compound & space group & theory & result & experiment \\
\hline
AcO$_{7}$Ta$_{2}$Tl & P4/mmm & r2SCAN shifted to the HSE06 gap & ordinary refractive index at 589 nm 2.08; c-axis refractive index at 589 nm 2.14 & - \\
Ca$_{4}$PbPo$_{5}$ & I4/mmm & r2SCAN shifted to the HSE06 gap + spin-orbit coupling & ordinary refractive index at 589 nm 2.18; c-axis refractive index at 589 nm 3.67 & - \\
MnO$_{6}$P$_{2}$ & C2/c & r2SCAN+U shifted to the HSE06 gap & n (λ = 589 nm, E at 40° to a) 1.61; refractive index for 589 nm light polarised parallel to the b-axis 1.62; RI at 589 nm (11° from the c axis) 1.63 & MnO6P2 (amorphous): refractive index = 1.577 (at 546.06 nm, melt-quenched glass) \\
C$_{6}$FeN$_{6}$Pb$_{2}$ & P$\bar{3}$ & r2SCAN shifted to the HSE06 gap + spin-orbit coupling & ordinary refractive index at 589 nm 2.11; c-axis refractive index at 589 nm 2.01 & - \\